Computed values

- usovite-type Ba₂CaCoFe₂F₁₄: r2SCAN+U magnetic moment 0.35 μB/atom
- CuAgGa (P4/nmm): DFT (r2SCAN) field gradient Vzz (Cu) 0.97 ×10²¹ V/m², field gradient's asymmetry (Cu) 0.00, quadrupole coupling size (Cu) 5.14 MHz, highest NQR line (Cu) 2.57 MHz, field gradient Vzz (Ag) 1.10 ×10²¹ V/m², field gradient's asymmetry (Ag) 0.00
- Ti₂AuIn (P4/mmm): DFT (r2SCAN) formation energy -0.40 eV/atom
- Na₂Al(OH)₄Cl (P4/nmm): DFT (r2SCAN) electrons per atom (filled shells, Al 3p) 0.7, band centre from the valence band top (filled shells, Al 3p) -2.99 eV, electrons per atom (filled shells, O 2p) 5.1, band centre from the valence band top (filled shells, O 2p) -2.12 eV, electrons per atom (filled shells, H 1s) 0.3, band centre from the valence band top (filled shells, H 1s) -4.89 eV
- Cs₂NaMnF₆ (C2/m): r2SCAN+U mean Bader basin volume (Cs) 32.8 Å³, mean Bader basin volume (Na) 8.0 Å³, mean Bader basin volume (Mn) 7.5 Å³, mean Bader basin volume (F) 15.2 Å³
- V₄Ru₃Pt₂ (C2/m): DFT (r2SCAN) states at the Fermi level 0.74 per eV per atom
- U₃O₈ (Cmmm): r2SCAN+U nearest neighbours (U–O) 2.07 Å
- CaAu3Al2 (Pnma): DFT (r2SCAN) states at the Fermi level 0.37 per eV per atom
- ordered Zr₀.₂₅Ti₀.₇₅Ir (P4/mmm): DFT (r2SCAN) resistivity times mean free path along worst axis 19.5 ×10⁻¹⁶ Ω m²
- ThHg2Cd (Fm-3m): DFT (r2SCAN) permittivity at 633 nm (ε1) -5.6, permittivity at 633 nm (ε2) 16
- ordered Mg₀.₅Zn₂.₅Au₂ (C2/m): DFT (r2SCAN) interband ε2 (0.5 eV) 77, interband ε2 (0.75 eV) 50, interband ε2 (1 eV) 49, interband ε2 (1.25 eV) 39, interband ε2 (1.5 eV) 26, interband ε2 (2 eV) 19
- Cu₆TiVSe₈ (P4̄m2): DFT (r2SCAN) mean Bader charge (Cu) 0.39 e, mean Bader charge (Ti) 1.58 e, mean Bader charge (V) 1.35 e, mean Bader charge (Se) -0.66 e